Calculated properties

crystal & symmetry & case & functional & remark & formation energy [eV] \\
\hline
orthorhombic Al$_3$As$_3$In$_2$Sb$_2$ & Imm2, No. 44 & neutral Sb vacancy (next to 4 In), 50-site supercell, all Δμ = 0 relative to the elemental phases & AM05 & doubtful: it includes the strain energy of another functional's geometry & 0.93 \\